Calculated properties

When Hf3Nb3C5 [Cm] is calculated with MACE-MPA-0 (machine-learned potential) (remark: without LO-TO splitting), the maximum zone-center phonon frequency (no LO-TO splitting) is 645 cm^-1.
We ran PBE+D3(BJ) on HfTiPtSe$_{6}$ (hafnium titanium platinum selenide) [No. 156] (+4.5% biaxial strain in the (0001) plane) and found that its energy difference ΔE with respect to the unstrained lattice is 36.93 meV atom⁻¹ and its average in-plane stress (tensile positive) is 5.771 GPa.
We ran r²SCAN on SrGe$_{6}$N$_{8}$ [No. 44] (on the lattice of SrSi6N8) and found that its calculated band gap E$_{g}$ is 3.3 eV.
When Rb$_{2}$KAsF$_{6}$ [No. 225] (on the lattice of Rb2KInF6) is calculated with AM05 (remark: doubtful), the electron effective mass m* is 1.29 m_0.
When TaAl$_{2}$ intermetallic [No. 65] is calculated with PET-OMAD-S (machine-learned potential), the V/N is 16 Å^3/atom.
When antipolar orthorhombic zirconium oxide is calculated with HSE06@PBE, the calculated band gap E$_{g}$ is 5.6 eV. In the lab, ZrO2 (phase not stated) shows a band gap of 5.8 eV.
When BaPdZnAs$_{2}$ (barium palladium zinc arsenide) [No. 12] (+0.8% biaxial strain in the (001) plane) is calculated with GGA-PBE, the electronic DOS in a window of about ±0.2 eV centered on the Fermi energy is 0.471 states/eV per atom, the energy difference ΔE with respect to the unstrained lattice is 0.768 meV atom⁻¹ and the average in-plane stress (tensile positive) is 0.876 GPa.
We ran GGA-PBE on GeZn$_{2}$O$_{3}$ [No. 5] (on the lattice of CdZn2O3) (remark: doubtful) and found that its direction-averaged hole mass m$_{h}$ (harmonic mean) is 3.579 m_0.
When HfPtSi (hafnium platinum silicide) [No. 216] is calculated with GW (G₀W₀@PBE), the calculated E$_{g}$^dir is 2.436 eV.
We ran GGA-PBEsol on Cd$_{4}$Mg$_{3}$ZnTe$_{8}$ (cadmium magnesium zinc telluride) [No. 119] (at 1 GPa) and found that its cell length a is 9.030 Å, its c lattice constant is 12.67 Å, its ρ$_{calc}$ is 5.170 g cm⁻³, its average nearest-neighbour interatomic distance is 2.723 Å, its minimum first-shell distance around Zn is 2.647 Å and its longest Zn–neighbour distance in the first coordination sphere is 2.647 Å.
When Ti$_{2}$ZrN$_{3}$ (titanium zirconium nitride) [No. 10] is calculated with GGA-PBE (remark: doubtful: it includes the strain energy of another functional's geometry), the formation energy from the elements is -1.7 eV atom⁻¹.
We ran GGA-PBEsol on antifluorite disodium oxide (+3% shear strain between [001] and [110]) and found that its average nearest-neighbour interatomic distance is 2.365 Å, its minimum first-shell distance around O is 2.365 Å and its longest O–neighbour distance in the first coordination sphere is 2.425 Å.
When CaZrC$_{4}$ (calcium zirconium carbide) [No. 10] (P-1 order with 67% unlike pairs) is calculated with GGA-PBEsol, the ρ$_{calc}$ is 4.016 g cm⁻³, the average nearest-neighbour interatomic distance is 1.652 Å, the cell length a is 3.778 Å, the b-axis length is 4.934 Å, the c lattice constant is 4.048 Å and the conventional-cell β is 100.6 deg.
We ran GGA-PBEsol on Ta$_{3}$Nb$_{3}$Pb$_{2}$ intermetallic [No. 155] (remark: doubtful: it includes the strain energy of another functional's geometry) and found that its formation energy from the elements is 0.2 eV atom⁻¹.
We ran GGA-PBEsol on beta-trilithium nitride and found that its lowest q = 0 optical phonon frequency ν$_{opt}$ (minus sign if imaginary) is 234.2 cm^-1 and its average ε$_{∞}$ is 5.515.
When titanium orthosilicate [No. 31] is calculated with GGA-PBEsol, the lowest q = 0 optical phonon frequency ν$_{opt}$ (minus sign if imaginary) is 128.0 cm^-1, the average ε$_{∞}$ is 5.600 and the static refractive index n(0) averaged over directions is 2.366.